At the r2SCAN level, TlPaF6 [R-3m] shows an enthalpy of formation of -3.53 eV per atom.
According to r2SCAN, ErCu4Cd [F-43m] has an enthalpy of formation of -0.28 eV per atom.
At the r2SCAN level, LaYAl3 [Cmcm] shows an enthalpy of formation of -0.49 eV per atom.
At the r2SCAN level, Gd2MgRhO6 [P21/c] shows an enthalpy of formation of -2.76 eV per atom.
According to r2SCAN+rVV10, NiMnSnTe3 [Cmcm] has an enthalpy of formation of -0.28 eV per atom.
According to r2SCAN+rVV10, Rb3Pm2HoTe6 [C2/m] has an enthalpy of formation of -1.66 eV per atom.
According to r2SCAN, Y2Pt9Sn [P4/mmm] has an enthalpy of formation of -0.84 eV per atom.
At the r2SCAN level, Ca2Ag5Al4 [Fmmm] shows an enthalpy of formation of -0.20 eV per atom.
According to r2SCAN, LiInTeS4 [Imma] has an enthalpy of formation of -0.60 eV per atom.
At the r2SCAN+U+rVV10 level, KTlMnBr4 [P21/m] shows an enthalpy of formation of -1.35 eV per atom.
According to r2SCAN, Ti3BTe [P21/m] has an enthalpy of formation of -0.62 eV per atom.
In the lab, CoTe (P63/mmc) shows a formation enthalpy of -39 kJ/mol (298 K). At the r2SCAN level, CoTe [R3m] shows an enthalpy of formation of 0.03 eV per atom.
According to r2SCAN+U, CaCo(SO4)2 [C2/m] has an enthalpy of formation of -2.00 eV per atom.
At the r2SCAN level, Cr5Ir6Si [Immm] shows an enthalpy of formation of -0.38 eV per atom.
According to r2SCAN, NbCuGa2 [P4/mmm] has an enthalpy of formation of -0.32 eV per atom.
At the r2SCAN level, VRh3Zn2 [P4/mmm] shows an enthalpy of formation of -0.49 eV per atom.
At the r2SCAN+U level, FeScTeO6 [P42nm] shows an enthalpy of formation of -2.13 eV per atom.
According to r2SCAN, La3Cu3Ga2 [Cmcm] has an enthalpy of formation of -0.39 eV per atom.
According to r2SCAN, MoCr5Rh6 [P2/m] has an enthalpy of formation of -0.14 eV per atom.
At the r2SCAN level, BaFeGaAl2 [P4/mmm] shows an enthalpy of formation of -0.21 eV per atom.
According to r2SCAN, Y2IrGa3 [Cm] has an enthalpy of formation of -0.83 eV per atom.
According to r2SCAN+U+rVV10, Cr3(PO4)4 [Cccm] has an enthalpy of formation of -2.14 eV per atom.
At the r2SCAN level, Ru2Rh [C2/m] shows an enthalpy of formation of 0.01 eV per atom.
At the r2SCAN+rVV10 level, Rb3SmHo2Te6 [C2/m] shows an enthalpy of formation of -1.65 eV per atom.